[HSE] Fe3B [Pnma, orthorhombic], (010) facet, slab thickness = 6.5 Å: calculated energy band gap = 0.0 eV
[vdW-DF-cx] In3Pd2Ca3Ge [P-62m, hexagonal], (10-10) facet, slab thickness = 13.1 Å (remark: doubtful: it includes the strain energy of another functional's geometry): surface formation energy = 1.1 J/m^2